DFT results

We ran r2SCAN+rVV10 on one NH3 molecule in amorphous SiO2 of low density (at one cell's lowest site, centred 2.16 Å from the nearest atom of the undisturbed glass, closest contact N to Si 1.90 Å, at rest) (remark: the glass is a bond-switching model) and found that its guest harm. vib. freq. (7th highest, glass fixed) is 830 cm^-1, its guest harm. vib. freq. (8th highest, glass fixed) is 750 cm^-1, its guest harm. vib. freq. (9th highest, glass fixed) is 480 cm^-1, its guest harm. vib. freq. (10th highest, glass fixed) is 300 cm^-1, its guest harm. vib. freq. (11th highest, glass fixed) is 180 cm^-1 and its guest harm. vib. freq. (12th highest, glass fixed) is 120 cm^-1.